Calculated properties

The (10-10) surface of wurtzite AlP (P63mc) (10.0 Å film) was studied in HSE06@PBE, where its theoretical smallest direct gap equals 2.768 eV. Experiment gives bulk AlP (cubic, F-43m) a smallest direct gap of 3.6 eV (4.2 K, at Γ point). WPt (Pmma, no. 51) was studied in SevenNet-l3i5 (machine-learned potential), where its formation energy equals -0.3 eV/atom. Within DFT (PBEsol), a (100)-oriented surface of HfSnO4 (Cmmm, no. 65) (13.4 Å thick) is found to have an electron affinity of 6.0 eV. Within DFT (PBEsol), YInHf2O7 (C2, no. 5) (remark: doubtful: the cell and its end members may not have kept one structure) is found to have an energy of mixing from In2Hf2O7 and Y2Hf2O7 in the C2/m structure of 2.642 meV/atom. A (110)-oriented surface of zinc-blende Si0.5Ge0.5 (7.8-Å-thick slab passivated with hydrogen) was studied in PBE0@PBE, where its electron affinity equals 2.7 eV. Within DFT (PBEsol), ordered NiGe0.5Si0.5 (P2_1/m, no. 11) is found to have a lattice constant a of 5.189 Å, a lattice constant b of 3.408 Å and a lattice constant c of 5.638 Å. Within DFT (PBE), a (110)-oriented surface of PtPdNi2 (Pmmm, no. 47) (6.5 Å thick) is found to have a mean distance to the nearest neighbour of 2.590 Å, a distance between the film's outermost nuclei of 4.402 Å and a shortest distance between two atoms of 2.566 Å. Nb3Cr3Ga2 (R32) was studied in DFT (PBEsol), where its theoretical band gap equals 0.0 eV. Within PET-OMat-S (machine-learned potential), Ge3Sc6Sb6As2Te19 (Cm, no. 8) (near pair) (remark: doubtful: it includes the strain energy of another functional's geometry) is found to have an interaction energy of the pair (negative for attraction) of -0.761 eV. Within DFT-LDA, a neutral Al interstitial in D019 YAl3 (P63/mmc) (24-atom cell) is found to have a density of states within about 0.4 eV of the Fermi level of 0.302 states/eV per atom. Within r2SCAN meta-GGA, a (11-20)-oriented surface of ordered Cd0.6Hg0.4S0.6Se0.4 (R3m, no. 160) (6.4 Å thick) is found to have a theoretical band gap of 1.5 eV. Within DFT-LDA, a nanosheet of ordered Hf0.5Ti0.5SSe (P2/m, no. 10) (layer count 3) is found to have a work function of 5.8 eV. A (110)-oriented surface of B2 HfCo (6.7 Å thick) was studied in DFT (PBE) (remark: doubtful), where its magnetic moment equals 0.0 μB/atom. Within PET-OMat-S+D3(BJ) (machine-learned potential), InAlS3 (R3c) is found to have a shear modulus (Hill average) of 33.67 GPa, a Young's modulus (Hill average) of 89.39 GPa, an elastic constant C11 of 148.2 GPa, an elastic constant C12 of 72.19 GPa, an elastic constant C13 of 57.23 GPa and an elastic constant C33 of 116.5 GPa. TlI (Fm-3m) was studied in PBE0@PBE, where its theoretical band gap equals 3.5 eV. Experimentally, TlI (Cmcm) has a band gap of 2.8 eV. BaGa5 (P6/mmm, no. 191) was studied in WC, where its theoretical band gap equals 0.0 eV. Within HSE06 hybrid DFT, a (001) thin film of tin(IV) oxide (film thickness ~8 Å) is found to have a theoretical smallest direct gap of 1.995 eV. Within DFT (PBEsol), a Mo-on-Ti substitution (Mo_{Ti}) in rock-salt titanium(IV) carbide (1 of 16 replaced) is found to have a substitution energy of 1.1 eV. Within PET-OMat-S (machine-learned potential), neutral S on the Sn site (S_{Sn}) in a sheet of stannic sulfide (supercell size: 36 atoms, chemical potential limit: Sn-rich) is found to have a formation energy of 3.6 eV. A Ge-on-Si substitution (Ge_{Si}) in α-quartz silicon(IV) oxide (1 of 9 replaced) was studied in DFT (PBE), where its theoretical widest gap near the Fermi level equals 5.099 eV and its theoretical gap between filled and empty levels equals 5.099 eV. Experimentally, undoped SiO2 (quartz, P3121) has a band gap of 9.0 eV (approximate). A (0001)-oriented surface of MnFe2Ni9 (P-3m1, no. 164) (6.1 Å thick) was studied in MACE-MPA-0 (machine-learned potential), where its surface energy equals 2.4 J/m2. A (100)-oriented surface of CoPd (C2/m, no. 12) (8.7 Å thick) was studied in DFT (PBE), where its surface energy equals 1.5 J/m2. zinc-blende cadmium monosulfide was studied in HSE06 hybrid DFT, where its theoretical band gap equals 2.1 eV. As measured, CdS (F-43m) has a band gap of 2.42 eV (sphalerite, 298 K). Sc3In2N5 (R-3m) was studied in PBE0, where its theoretical widest gap near the Fermi level equals 3.068 eV and its theoretical gap between filled and empty levels equals 3.068 eV.